Mg3Sc2 [R-3m, rhombohedral] was studied in r²SCAN, where its avg. Bader vol. (Sc) equals 20.7 Å^3 and its avg. Bader vol. (Mg) equals 20.4 Å^3.

La8NiAl2 [C2/m] was studied in r²SCAN, where its n(La 5d) per atom summed over filled states equals 2.3, its occupied La 5d band centre relative to EF equals -1.32 eV, its n(La 4f) per atom summed over filled states equals 0.2, its occupied La 4f band centre relative to EF equals -0.97 eV, its n(Ni 3d) per atom summed over filled states equals 8.8 and its occupied Ni 3d band centre relative to EF equals -2.14 eV.

Within r²SCAN, Ca8PtZn2 [Cm] is found to have an avg. Bader vol. (Ca) of 22.0 Å^3, an avg. Bader vol. (Pt) of 64.0 Å^3 and an avg. Bader vol. (Zn) of 60.9 Å^3.

alpha-ZrBaF6 was studied in r²SCAN, where its energy separation ΔE to the next valence band equals 0.00 eV.